Crystal & Symmetry & System & Theory & Remark & Result \\
\hline
reaction Ti(N(CH3)2)2Cl2* → Ti(CH3NCH2)(N(CH3)2)Cl2* + H* on Al-terminated Al3Ti(110) precovered with 17.1 H per nm² & - & simulation cell of 1.4 nm² in the surface plane & rev-vdW-DF2 & the barrier may be far too high, as the path may not begin at the reactant's lowest pose; the layer rearranges into a higher form than its reference, and a lower one may exist; the search may have missed a lower arrangement of the layer; the barrier may be too low, as DFT didn't follow the whole path & C-H distance in the transition state (breaking bond) 1.81 Å; magnitude of the transition state's imaginary frequency (rigid slab) 391 cm-1; net Bader charge on the adsorbate in the transition state -1.38 e; zero-point correction to the forward barrier -0.15 eV \\
wurtzite GaN & P63mc & As on N's site next to Mn on Ga's site, charge +2, spin 1, about C3v symmetry, nucleus: Ga with 4 N at 1.93 to 1.95 Å, 5.82 Å from the atom with the most spin, mean of 6 alike & r²SCAN on HSE06 geometries & the isotropic part lacks core polarization; in a test radical the isotropic part was over 25% off the all-electron value & isotropic ⁶⁹Ga hyperfine coupling a 2.41 MHz; axial ⁶⁹Ga hyperfine coupling b (A∥ = a + 2b) 0.16 MHz \\
indium aluminum arsenide In$_{3}$AlAs$_{4}$ & P$\bar{4}$3m & Li$_{i}$ defect, ordered structure, atoms exchanged with the bulk elements & rev-vdW-DF2 with HSE06 band edges & a lower state may be missing; not checked against measurements & formation energy with Fermi level in mid gap -0.90 eV; most stable charge with Fermi level in mid gap 1 e \\
niobium nitride & P$\bar{6}$m2 & Pd in solid solution, element-rich limits at μ$_{i}$ = μ$_{i}$(pure element) or where a vacancy formation energy reaches zero, other compounds neglected & PBEsol on r²SCAN geometries & not checked against measurements & equilibrium activation energy of diffusion as an interstitial, from its most stable site (Nb-rich) 9.21 eV; equilibrium activation energy of diffusion as an interstitial, from its most stable site (N-rich) 11.87 eV \\